We ran HSE06 with spin–orbit coupling on zincblende zinc polonide and found that its undoped Seebeck coefficient with scattering by density of states (300 K) is -67 μV/K, its undoped Seebeck coefficient with scattering by density of states (600 K) is -58 μV/K and its undoped Seebeck coefficient with scattering by density of states (900 K) is -53 μV/K.

When MnS2Se2V2 in C2/m (T = 300 K) is calculated with r²SCAN, the lattice thermal conductivity is 3.9 W/(m K), the isotopically pure lattice thermal conductivity is 3.9 W/(m K), the lattice thermal conductivity in 100 nm grains is 2.9 W/(m K), the lattice thermal diffusivity is 1.9 mm²/s, the isochoric heat capacity is 2.06 MJ/(m³ K) and the heat capacity weighted anharmonic linewidth percent of frequency is 2.2.